r²SCAN+rVV10 predicts that H2 adsorbed on O-MoOCl3*-bearing amorphous WO3 surface (4.1 OH per nm², representing native WOx) formed by O-H* + MoOCl4 → O-MoOCl3* + HCl (1.46 nm² surface unit cell) (remark: one patch of a glass that a learned potential made; the precursor's own reaction is doubtful; the reference surface relaxed to a lower form) has a closest H···H contact between the adsorbed molecule and the surface of 2.31 Å and a net charge of the adsorbed molecule by Bader charge analysis of 0.01 e.